Simulation summary

the aqueous cleavage of the Sn-N bond of Sn(OH)3-NHSn(OH)3 (a cluster model of the oxidised surface of a nitride of Sn) by H2O2 (keeping its O-O bond), 3 further explicit waters, etchant at 1 mol/L, an alternative to the lowest path found, a path on which the metal first binds the new group / ωB97M-V/SMD//B3LYP-D4 (remark: this method missed its lab check; the metal has fewer neighbors than in many solids, so may react far more easily than its film; the metal may hold too few waters; ωB97M-V's barriers on metals are below measured ones; forms with a further bridge, which can be much lower, were left out) / Δ‡G at 25 °C (greatest increase from the reactants or any preceding local minimum) 120.4 kJ mol⁻¹
aqueous Ge(OH)<sub>3</sub>-H + HF reaction (Ge-H cleavage), with 3 extra explicit water molecules and 1 M etchant, via an associative route other than the lowest route identified / ωB97M-V/C-PCM//B3LYP-D4 (remark: this method missed its lab check; ωB97M-V's barriers for Ge and SiGe are far above those from measured etch rates) / Δ‡G at 25 °C (greatest increase from the reactants or any preceding local minimum) 130.6 kJ mol⁻¹
aqueous cleavage of the Si-O bond of Si(CH2NH2)(OH)2-OSiH3 (a cluster model of a low-k film or a silane's monolayer) by HF, explicit solvation by 3 further H2O, 1 mol dm⁻³ etchant, by an associative mechanism / PBE0-D3(BJ)/SMD//B3LYP-D4 (remark: this method missed its lab check) / Δ‡G at 25 °C (greatest increase from the reactants or any preceding local minimum) 52.8 kJ mol⁻¹ / log10 of the reaction rate per bond in 1/s from the Eyring equation at 25 °C with 1 M etchant 3.5
Si–O scission (cluster: Si(CH<sub>3</sub>)<sub>3</sub>-OSiH<sub>3</sub>, model for: low-k OSG, etchant: aq. H<sub>2</sub>F<sub>3</sub>⁻), with 3 extra explicit water molecules and 1 M etchant, via an associative route other than the lowest route identified / ωB97M-V/C-PCM//B3LYP-D4 (remark: this method missed its lab check) / Δ‡G at 25 °C (greatest increase from the reactants or any preceding local minimum) 93.8 kJ mol⁻¹
the aqueous cleavage of the Si-O bond of SiH(OH)2-OSiH3 (a cluster model of hydrogen silsesquioxane) by H3PO4, 3 further explicit waters, etchant at 1 mol/L, an alternative to the lowest path found, associative path / ωB97M-V/C-PCM//B3LYP-D4 (remark: this method missed its lab check) / Δ‡G at 25 °C (greatest increase from the reactants or any preceding local minimum) 76.9 kJ mol⁻¹
aqueous cleavage of the Si-O bond of SiH-O at a corner of the cage Si4O6, whose other corners bear H (a cluster model of hydrogen silsesquioxane) by water (helped by H3PO4), with 3 extra explicit water molecules and 1 M etchant, via an associative route other than the lowest route identified / ωB97M-V/SMD//B3LYP-D4 (remark: this method missed its lab check) / Δ‡G at 25 °C (greatest increase from the reactants or any preceding local minimum) 56.4 kJ mol⁻¹
the aqueous cleavage of the Si-Cl bond of Si(OH)3-Cl by acid hydrolysis with H3O⁺, 3 further explicit waters, etchant at 1 mol/L, associative path / ωB97M-V/C-PCM//B3LYP-D4 (remark: this method missed its lab check; probably too high, as the hydronium must stay beside the bond) / Δ‡G at 25 °C (greatest increase from the reactants or any preceding local minimum) 70.5 kJ mol⁻¹ / log10 of the reaction rate per bond in 1/s from the Eyring equation at 25 °C with 1 M etchant 0.4
aqueous cleavage of the Si-O bond of Si(OH)2-O in the ring Si(OH)2O(SiH2O)2 (a cluster model of strained SiO2) by water, model with 3 extra explicit waters, reacting associatively in pure water / ωB97M-V/C-PCM//B3LYP-D4 (remark: this method missed its lab check) / Δ‡G at 25 °C (greatest increase from the reactants or any preceding local minimum) 88.5 kJ mol⁻¹ / log10 of the Eyring rate constant per bond (s⁻¹) in pure water at 25 °C -2.7